## ZnInSn (No. 129), cell parameters taken from ZnInGa
HSE06 results
density of states within about 0.2 eV of the Fermi level: 0.328 states/eV per atom

## Ti2SnN (R-3m), on the lattice of Ti2GeN
rVV10 results
density of states within about 0.2 eV of the Fermi level: 0.823 states/eV per atom
mean Fermi velocity: 3.381 10⁵ m/s

## Sc4CB (No. 10)
optB86b-vdW results
density of states within about 0.2 eV of the Fermi level: 1.071 states/eV per atom

## Ag3B (No. 182)
OFR2 results
density of states within about 0.2 eV of the Fermi level: 0.145 states/eV per atom

## A15 V3Sn, (001) plane strained biaxially by +1%
MS1 results
density of states within about 0.2 eV of the Fermi level: 1.371 states/eV per atom
energy relative to the unstrained cell: 3.129 meV/atom
mean in-plane stress, positive in tension: 3.599 GPa

## Hf4ZnInN2 (No. 187)
r²SCAN results
density of states within about 0.2 eV of the Fermi level: 0.309 states/eV per atom

## Ta5Mo2 (No. 166)
LDA results
density of states within about 0.2 eV of the Fermi level: 0.977 states/eV per atom

## ZrTiSi (No. 139), (001) plane strained biaxially by +1.2%
PBEsol results
density of states within about 0.2 eV of the Fermi level: 0.953 states/eV per atom
energy relative to the unstrained cell: 4.399 meV/atom
mean in-plane stress, positive in tension: 3.293 GPa